Q: What does r²SCAN+rVV10 give for AlMg2CuTe4 in #121?
A: The bulk modulus K is 47 GPa.

Q: What does r²SCAN+rVV10 give for VO(PO4) (vanadium oxyphosphate) in #85?
A: The bulk modulus K is 56 GPa.

Q: What does r²SCAN+U give for Cr3Ni2Rb2O12 in #198?
A: The bulk modulus K is 54 GPa.

Task: estimate the r2SCAN result for Li4B3C5 in #35.
Answer: bulk modulus K 173 GPa

Task: estimate the r2SCAN result for Rb2GeH2 in #2.
Answer: bulk modulus K 5 GPa

Q: What does r²SCAN+rVV10 give for BeSi3B21As3 in #1?
A: The bulk modulus K is 171 GPa.

Q: What does r2SCAN give for AlSc3N2 in #194?
A: The bulk modulus K is 134 GPa.

Task: estimate the r²SCAN+rVV10 result for CuCl2 (cupric chloride) in #58.
Answer: bulk modulus K 26 GPa

Q: What does r²SCAN+U give for V3AlGa2O12 in #12?
A: The bulk modulus K is 167 GPa.

Task: estimate the PBEsol result for TiHfZn2N4 in #7.
Answer: bulk modulus K 193 GPa

Task: estimate the r2SCAN result for PtI2 (platinum diiodide) in #139.
Answer: bulk modulus K 11 GPa

Q: What does r2SCAN give for HfSi2O3N2 in #55?
A: The bulk modulus K is 214 GPa.

Task: estimate the r²SCAN+rVV10 result for Sr3PbTe4 in Pm-3m.
Answer: bulk modulus K 39 GPa

Task: estimate the r2SCAN result for Al6Mg5O14 in #2.
Answer: bulk modulus K 187 GPa

Q: What does r2SCAN give for Al7ScN8 in #6?
A: The bulk modulus K is 199 GPa.

Task: estimate the r2SCAN result for Cu13Al2SnS16 in Cm.
Answer: bulk modulus K 75 GPa

Task: estimate the r²SCAN+D4 result for AgLiS in #166.
Answer: bulk modulus K 56 GPa

Task: estimate the r2SCAN result for CoAsO4 in #65.
Answer: bulk modulus K 260 GPa

Q: What does PBEsol give for half-Heusler CuMgSb?
A: The bulk modulus K is 75 GPa.

Q: What does r2SCAN give for Ta3Sr4O10 in #139?
A: The bulk modulus K is 172 GPa.

Task: estimate the r2SCAN result for Ta2CuC in R-3m.
Answer: bulk modulus K 208 GPa

Q: What does r2SCAN give for Ta4SrO8 in #25?
A: The bulk modulus K is 186 GPa.

Task: estimate the r²SCAN+rVV10 result for Sr3PdH4O in P4/mmm.
Answer: bulk modulus K 63 GPa

Task: estimate the r²SCAN+rVV10 result for MoTeSe in #186.
Answer: bulk modulus K 46 GPa